Simulation summary

ZrTiPd2Cu2Al2 in P-4m2, neutral Cu-on-Pd antisite, 32-atom cell, from the pure elements
functional: r2SCAN meta-GGA
formation energy: 0.9 eV

tetragonal Ba2TiMoO6 in I4/mmm, neutral boron in an interstitial position, 30-atom host supercell, chemical potentials taken from the elemental phases
functional: DFT (PBEsol)
formation energy: 6.3 eV

rhombohedral La8AsTe4S3 in R-3m, neutral arsenic on the sulfur site, 32-atom host supercell, chemical potentials taken from the elemental phases
functional: r2SCAN meta-GGA
formation energy: 1.0 eV

rhombohedral Ga6AsSb5 in R3, neutral vacant antimony site (site 2 of 3), 24-atom host supercell, chemical potentials taken from the elemental phases
functional: PET-OMAD-S (machine-learned potential)
formation energy: 2.5 eV

tetragonal ordered CdS0.25Te0.75 in P-4m2, neutral sulfur on the tellurium site (site 1 of 2), 32-atom host supercell, chemical potentials taken from the elemental phases
functional: HSE06 hybrid DFT
remark: doubtful: it includes the strain energy of another functional's geometry
formation energy: -0.2 eV

orthorhombic Sc5Si2Sb in Fmmm, neutral vacant antimony site, 32-atom host supercell, chemical potentials taken from the elemental phases
functional: PET-MAD-S 1.6 (machine-learned potential)
formation energy: 4.1 eV

monoclinic Ca2VMnO7 in Cm, neutral calcium interstitial, 33-atom host supercell, chemical potentials taken from the elemental phases
functional: r2SCAN+rVV10
remark: doubtful: it includes the strain energy of another functional's geometry
formation energy: -4.1 eV

monoclinic LiCa2RuO6 in P2_1/c, neutral lithium on the ruthenium site, 40-atom host supercell, chemical potentials taken from the elemental phases
functional: DFT (PBEsol)
formation energy: 6.5 eV